DFT results

| Formula | Symmetry | Method | Remark | Result |
|---|---|---|---|---|
| monoclinic Eu2AlTaO6 | C2/m, No. 12 | PBE | - | largest atomic moment 6.65 μB; magnetisation 1.36 T; lead of parallel spins over the best other order 1 meV per magnetic atom |
| monoclinic Rb2Ca2O3(O2)5 | Pm, No. 6 | r2SCAN | - | largest atomic moment 0.33 μB; magnetisation 0.00 T; lead of parallel spins over the best other order -6 meV per magnetic atom |
| orthorhombic Cs10Cu9Br6Cl14 | Immm, No. 71 | r2SCAN | the magnetic order is undecided | largest atomic moment 0.12 μB; magnetisation 0.01 T; size of the spin polarisation at Fermi level 96 %; lead of parallel spins over the best other order 7 meV per magnetic atom |
| cubic PbOsO3 | Fd-3m, No. 227 | r2SCAN | - | largest atomic moment 0.81 μB; magnetisation 0.00 T; size of the spin polarisation at Fermi level 0.0 %; lead of parallel spins over the best other order -93 meV per magnetic atom |
| hexagonal MnCuSn | P63mc, No. 186 | r2SCAN | - | largest atomic moment 4.08 μB; magnetisation 0.89 T; size of the spin polarisation at Fermi level 38 %; lead of parallel spins over the best other order 81.6 meV per magnetic atom |
| orthorhombic vanadium dioxide | Pmn21, No. 31 | r²SCAN+U | - | largest atomic moment 0.82 μB; magnetisation 0.39 T; lead of parallel spins over the best other order 4 meV per magnetic atom |
| rhombohedral Ba3Ir2O9 | R-3m, No. 166 | r²SCAN+rVV10 | - | largest atomic moment 0.91 μB; magnetisation 0.00 T; lead of parallel spins over the best other order -148 meV per magnetic atom |
| rhombohedral Fe8Pt | R-3, No. 148 | r2SCAN | - | largest atomic moment 2.86 μB; magnetisation 2.37 T; size of the spin polarisation at Fermi level 46 %; lead of parallel spins over the best other order 237 meV per magnetic atom |